Calculated properties

[transition-state theory on rev-vdW-DF2//r²SCAN+rVV10] a-TiO2 (4.1 OH/nm²), MoCl5 adsorbed on a full inhibitor layer of (dimethylamino)trimethylsilane (bound by SiMe3(NMe2) + H* → SiC3H9* + C2H7N; 3.4 per nm²), less one molecule per cell,, A = 1.46 nm², P = 10 Pa (remark: not checked against measurements; one patch of a glass that a learned potential made; with estimated vibrations): base-10 logarithm of the equilibrium fractional coverage of the intact adsorbate at 400 °C, without reactions = -9.6